Crystal, Case, Functional, Remark, Result
a-InGaZnO4 model prepared by cooling at 270 K/ps, "O atom (bonded to 2 In and 1 Zn at 2.01 to 2.05 Å), undefected host, quenched structure no. 5", HSE06 on r²SCAN geometries, "such values missed their lab check; a learned potential made the glass; the sign means little, as η is near 1", ¹⁷O QCC (C_Q) -4.35 MHz
amorphous In-Zn oxide (In:Zn = 5:1), "O atom (bonded to 4 In; 3.94 Å from the defect) at an O vacancy (charge 0; the missing O was bonded to 1 In and 2 Zn; nearest metals In at 1.7 Å, Zn at 1.7 Å, Zn at 2.6 Å, In at 3.5 Å and In at 3.6 Å)", r²SCAN, "such values missed their lab check; a learned potential made the glass; the sign means little, as η is near 1", ¹⁷O QCC (C_Q) -2.12 MHz; ηQ 0.91